DFT results

We ran GGA-PBEsol on Ti2InN3 in P-3m1 and found that its lattice constant a is 3.065 Å, its lattice constant c is 7.652 Å, its density is 6.738 g/cm³, its mean distance to the nearest neighbour is 2.154 Å and its shortest distance between two atoms is 2.101 Å.